Computed values

When gaseous Se(NH2) (name: amidoselenium) is calculated with binary-encounter-Bethe (BEB) theory on G0W0 levels//ωB97X-D3(BJ) (remark: not checked against measurements), the total electron ionization cross section at 10 eV is 0.387 Å², the total electron ionization cross section at 12 eV is 1.12 Å², the total electron ionization cross section at 15 eV is 2.23 Å², the total electron ionization cross section at 20 eV is 3.85 Å², the total electron ionization cross section at 30 eV is 5.94 Å² and the total electron ionization cross section at 50 eV is 7.36 Å².